Task: estimate the r²SCAN result for Cu27Pb2Sn24Bi4 in C2/m, #12.
Answer: calculated density 8.58 g/cc, E_compound − E_competing phases 38 meV/atom, cohesive energy per atom 3.44 eV atom⁻¹ and density of states at the Fermi level 0.36 per eV per atom

Task: estimate the r2SCAN+rVV10 result for Mg2Zn16P6Se9 in C222, #21.
Answer: calculated density 4.85 g/cc, E_compound − E_competing phases 45 meV/atom and cohesive energy per atom 2.91 eV atom⁻¹